DFT results

orthorhombic yttrium niobium oxide Y3NbO7 (space group Cmcm)
functional: SevenNet-0+D3(BJ) (machine-learned potential)
volume: 13.2 Å³/atom

SnGeS2 (space group Pmc21), sheet, 1 layer
functional: rev-vdW-DF2
cleaving energy: 0.53 J/m^2

tetragonal HfGeZrTiO8 (space group I-4)
functional: HSEsol
calculated band gap E_g: 4.85 eV

tetragonal Ni-Ag-Cu-Al compound NiAgCu2Al2 (space group P4mm)
functional: DFT (PBE)
volume: 13.5 Å³/atom

trigonal scandium indium gallium nitride Sc6In2GaN9 (space group P-31m), neutral missing N atom (v_N) (site 3 of 3), 36-atom cell, from the pure elements
functional: DFT (PBE)
ΔE_f: 3.73 eV

orthorhombic copper germanium selenide(100) surface, 6.0 Å film
functional: DFT (PBEsol)
E_vac − E_F: 5.15 eV

SnGe3 (space group Pmn21), Al substituting for Sn (site 1 of 2), 1 in 8
functional: SevenNet-l3i5 (machine-learned potential)
ΔE_sub: -0.04 eV

orthorhombic ordered Zr0.5Ti0.5Si (space group Pmc2_1), neutral Ti-on-Zr antisite defect (Ti_Zr), 32-atom cell
functional: DFT (PBE)
DOS within ~0.4 eV of E_F: 0.385 states/eV per atom

monoclinic ZrTi3S4O4 (space group Cm)
functional: revPBE
average electron effective mass: 1.53 m₀

CdMgHg2STe3 (space group Pm)
functional: optB88-vdW
volume: 32.2 Å³/atom

NaCl-type gadolinium monosulfide(110) surface, 5.9 Å film
functional: r2SCAN meta-GGA
remark: not the ground state; doubtful
DOS within ~0.2 eV of E_F: 0.649 states/eV per atom
spin polarization near the Fermi level: 35.41 %

alpha-calcium hydride(010) surface, 7.1 Å film
functional: DFT (PBEsol)
remark: doubtful: it includes the strain energy of another functional's geometry
specific surface energy: 0.73 J/m^2

orthorhombic platinum nickel germanide PtNiGe (space group Pmmn), Cu incorporated on the Ni sublattice (Cu_Ni), 8.33% Cu
functional: DFT (PBEsol)
unit-cell parameter a: 2.799 Å
lattice constant b: 3.707 Å
c-axis length: 7.936 Å
average distance from the dopant site to its 13 nearest neighbors: 2.659 Å
change in average atomic volume: 0.395 %

monoclinic ordered AlP0.5As0.5(010) surface (space group Cm), 6.0 Å film
functional: PBE0@PBE
calculated band gap E_g: 1.65 eV

orthorhombic hafnium tungsten oxide HfWO4(100) surface (space group Pmn2_1), 7.6 Å film
functional: DFT-LDA
DOS within ~0.2 eV of E_F: 0.295 states/eV per atom

rock-salt germanium telluride(100) surface, 6.0 Å film
functional: DFT (PBE)
electron affinity: 3.32 eV
expt.: GeTe (R3m): electron affinity = 4.2 eV (2e+20 carriers per cm³, from Al-Al2O3-GeTe junction, tunnelling)